Calculated properties

Rb2NaIrCl6(11-20) surface (space group P-3m1) (t_film = 7.0 Å) was studied in DFT (r2SCAN), where its E_vac − E_VBM equals 5.65 eV. Within MS1, IrTe5 (space group C2/m) is found to have a density of states N(E) averaged over approximately E_F ± 0.2 eV of 0.480 states/eV per atom. Within hybrid DFT (HSE06), Ti15WSn4C8P4 (space group P3m1) is found to have a density of states N(E) averaged over approximately E_F ± 0.4 eV of 0.275 states/eV per atom. Within hybrid DFT (HSE06), HfTi2Se(010) surface (space group Cmcm) (t_film = 14.6 Å) (remark: doubtful: it includes the strain energy of another functional's geometry) is found to have a surface energy of 2.21 J/m². orthorhombic copper germanate was studied in DFT (LDA), where its net spin moment equals 0.09 Bohr magnetons per atom. Within mBJ, Cu2HgSiSe2Te2 (space group Aem2) is found to have a median of the energy distribution of optical transitions of 3.709 eV. Within DFT (PBEsol), a neutral C interstitial defect in BaFe2Al9 (space group P6/mmm) (24-atom simulation cell, with respect to the elemental phases) is found to have a defect formation enthalpy ΔH_f of 2.36 eV. Cd2SnGeP4 (space group I-4) was studied in PET-MAD-S 1.6 (machine-learned potential), where its Voigt–Reuss–Hill shear modulus equals 30.91 GPa, its Hill-averaged Young's modulus equals 80.16 GPa, its elastic modulus C11 equals 94.53 GPa, its elastic modulus C12 equals 52.60 GPa, its elastic modulus C13 equals 53.02 GPa and its elastic modulus C33 equals 86.16 GPa. BaPt2Zn4(100) surface (space group P4_2/mnm) (t_film = 11.8 Å) was studied in r²SCAN+D3(BJ), where its E_vac − E_F equals 3.84 eV. Within hybrid DFT (HSE06), Ca6Cu2N4SO (space group I4/mmm) is found to have a density of states N(E) averaged over approximately E_F ± 0.4 eV of 0.373 states/eV per atom. Within HSE12s, a neutral H interstitial defect in Ca2Ir2GeSi (space group P4mm) (calculated in a cell of 24 atoms) is found to have a density of states N(E) averaged over approximately E_F ± 0.4 eV of 0.352 states/eV per atom. Within hybrid DFT (HSE06), yttrium fluoroselenide(100) surface (space group P4/nmm) (t_film = 11.5 Å) is found to have a theoretical energy gap of 2.41 eV. Within hybrid DFT (HSE06), Cr2Mn(11-20) surface (space group P-3m1) (t_film = 9.8 Å) is found to have a theoretical energy gap of 0.00 eV. Within DFT (LDA), Mo replacing Si in tribarium silicate (space group I4/mcm) (sublattice concentration 1/4) is found to have a total spin moment m_s of the cell of 2 Bohr magnetons and a max. atomic spin moment m_s of 1.229 Bohr magnetons. Within DFT (r2SCAN), Pb replacing Nb in HfNb2Mo (space group P4/mmm) (sublattice concentration 1/16) is found to have a ΔE_sub of 0.56 eV. Cu replacing Pd (site 1 of 4) in MnPd9Ag2 (space group P4/mmm) (sublattice concentration 1/18) was studied in DFT (PBEsol), where its density of states N(E) averaged over approximately E_F ± 0.4 eV equals 0.911 states/eV per atom, its DOS spin polarization near E_F equals 4.55 %, its total spin moment m_s of the cell equals 9.53 Bohr magnetons and its max. atomic spin moment m_s equals 3.854 Bohr magnetons. Within r²SCAN+rVV10, Ru substituting for Fe (13-fold site) in Fe4Co2SnSi (space group P-4m2) (1 in 16) is found to have a ΔE_sub of -0.45 eV. Within DFT (r2SCAN), the (10-10) surface of LaScPt2Ge2 (space group P-3m1) (7.6 Å film) is found to have a theoretical energy gap of 0.00 eV. Within hybrid DFT (HSE06), a neutral Ag interstitial in CaAu4Ag2 (space group I4/mmm) (calculated in a cell of 28 atoms) is found to have a density of states N(E) averaged over approximately E_F ± 0.4 eV of 0.251 states/eV per atom. Ru7CoAl8 (space group Cmmm) was studied in DFT (PBEsol), where its density of states N(E) averaged over approximately E_F ± 0.4 eV equals 0.741 states/eV per atom. Within HSE12s, Hf2ZrTi3N6 (space group Cm) is found to have a density of states N(E) averaged over approximately E_F ± 0.4 eV of 0.308 states/eV per atom. Within DFT (r2SCAN), the (110) surface of Nb4N5 (space group I4/m) (19.3 Å film) is found to have a mean nearest-neighbor separation of 2.078 Å, a vertical distance between the film's topmost and bottommost nuclei of 18.88 Å and a shortest interatomic contact of 1.982 Å. The (100) surface of RhCo2 (space group P4/nmm) (3.9 Å film) was studied in optPBE-vdW, where its E_vac − E_F equals 4.70 eV. Within DFT (PBEsol), Zr3Ti2Ag (space group P4/mmm) is found to have a min. optical phonon freq. at Γ (imag. as negative) of 75.80 cm^-1. A neutral Au vacancy in AuZn (space group P213) (32-atom cell) was studied in r²SCAN+D4, where its density of states N(E) averaged over approximately E_F ± 0.4 eV equals 0.268 states/eV per atom. Within hybrid DFT (HSE06), MnAs2F12 (space group P-1) is found to have a CBM effective mass of 0.78 m₀. Ti4Mn2Rh4Au2AlGa3 (space group Fmm2) was studied in PET-OMat-S (machine-learned potential), where its polycrystalline transverse sound velocity equals 2.465 km s⁻¹ and its θ_D^el equals 338.4 K. Within DFT (r2SCAN), Pt2PdGe4(11-20) surface (space group R-3m) (t_film = 7.9 Å) is found to have a surface energy of 0.98 J/m². Within mBEEF, GaAlGe(110) surface (space group F-43m) (t_film = 6.6 Å) (remark: doubtful) is found to have an E_vac − E_F of 4.43 eV. Within hybrid DFT (HSE06), ScNi2Zn(110) surface (space group P4/mmm) (t_film = 4.4 Å) (remark: doubtful) is found to have a density of states N(E) averaged over approximately E_F ± 0.2 eV of 0.423 states/eV per atom. A neutral C interstitial defect in Hf2IrAl8 (space group P4/mmm) (33-atom simulation cell, with respect to the elemental phases) was studied in DFT (r2SCAN), where its defect formation enthalpy ΔH_f equals 0.61 eV. C replacing N in InAl2NP2 (space group I-4m2) (sublattice concentration 1/5) was studied in DFT (PBEsol), where its total spin moment m_s of the cell equals 0.989 Bohr magnetons and its max. atomic spin moment m_s equals 0.371 Bohr magnetons.